Calculated properties

NiAuSn<sub>8</sub> (C222) by PBEsol (remark: doubtful: it includes the strain energy of another functional's geometry) -> heat of formation -0.09 eV atom⁻¹
NbMoSe4 (Cm), sheet, 1 layer by LDA (remark: doubtful: it includes the strain energy of another functional's geometry) -> heat of formation -0.73 eV atom⁻¹
ordered In<sub>0.8</sub>Ga<sub>0.2</sub>Sb (Imm2) by SevenNet-0 (machine-learned potential) -> heat of formation -0.12 eV atom⁻¹
Al<sub>4</sub>HfZrC<sub>5</sub> (R3m) by revPBE (remark: doubtful: it includes the strain energy of another functional's geometry) -> heat of formation -0.44 eV atom⁻¹
MnFeCo (P3m1) by PBE (remark: doubtful: it includes the strain energy of another functional's geometry) -> heat of formation 0.14 eV atom⁻¹
TaWTi<sub>6</sub>C<sub>8</sub> (P2/m) by LDA (remark: doubtful: it includes the strain energy of another functional's geometry) -> heat of formation -0.81 eV atom⁻¹
Co2NiCu (I4/mmm) by PBEsol -> heat of formation 0.11 eV atom⁻¹
LiIn (Pm-3m) by PET-MAD-S 1.6 (machine-learned potential) -> heat of formation -0.34 eV atom⁻¹
bixbyite Y<sub>2</sub>O<sub>3</sub> by PBE -> heat of formation -3.60 eV atom⁻¹ [lab value: formation enthalpy -1905 kJ/mol, or -3.949 eV/atom (C-type)]
Y<sub>4</sub>Sc<sub>2</sub>InGaN<sub>8</sub> (Cm) by PET-OMat-S (machine-learned potential) -> heat of formation -1.28 eV atom⁻¹
Mn<sub>2</sub>Fe<sub>3</sub>Pt<sub>3</sub>Ni<sub>4</sub> (Pm) by LDA (remark: doubtful: it includes the strain energy of another functional's geometry) -> heat of formation -0.03 eV atom⁻¹
NaLiTi<sub>2</sub>O<sub>4</sub> (C2/m) by PBE -> heat of formation -2.52 eV atom⁻¹